- orthorhombic CsLu2F7 in Cmmm, no. 65: DFT (PBEsol) (remark: doubtful: two programs disagree under PBEsol) hole effective mass mh* harmonically averaged over directions 3.463 m_e
- tetragonal Sr2SH2 in I4/mmm, no. 139: DFT (PBEsol) (remark: doubtful) hole effective mass mh* harmonically averaged over directions 1.285 m_e
- tetragonal ordered Ba0.25Ca0.75HN in I4mm, no. 107: DFT (r2SCAN) hole effective mass mh* harmonically averaged over directions 1.066 m_e, highest phonon frequency at q = 0 for the cell used in the calculation 3523 cm-1
- CdPSeTe2 in C2/m: PBEsol+D3(BJ) hole effective mass mh* harmonically averaged over directions 0.316 m_e
- tetragonal MgCdPbZnSe4 in I-4, no. 82: DFT (PBEsol) hole effective mass mh* harmonically averaged over directions 0.645 m_e, GH 7.21 GPa, aggregate Young's modulus Y (VRH) 20.59 GPa, highest phonon frequency at q = 0 for the cell used in the calculation 262.6 cm-1, enthalpy of mixing ΔH_mix from the I-42m end members Mg2PbZnSe4 and Cd2PbZnSe4 0.897 meV per atom, Poisson's ratio from the Hill-averaged bulk and shear moduli 0.427
- orthorhombic ordered CdS0.4Te0.6 in Imm2, no. 44: N12 hole effective mass mh* harmonically averaged over directions 0.420 m_e
- trigonal SrZnAsH in P3m1, no. 156: WC hole effective mass mh* harmonically averaged over directions 0.369 m_e
- rhombohedral CSbO3 in R-3m, no. 166: rVV10 (remark: doubtful) hole effective mass mh* harmonically averaged over directions 0.909 m_e
- tetragonal B7N5P2 in I-4m2, no. 119: DFT (PBEsol) (remark: doubtful) hole effective mass mh* harmonically averaged over directions 0.422 m_e
- rhombohedral SrLa2ZrO6 in R3, no. 146: WC hole effective mass mh* harmonically averaged over directions 2.034 m_e
- Al3BN2P2 in Cm: optB88-vdW hole effective mass mh* harmonically averaged over directions 0.408 m_e
- rhombohedral BaCaPBr in R3m, no. 160: DFT (PBEsol) (remark: doubtful) hole effective mass mh* harmonically averaged over directions 0.797 m_e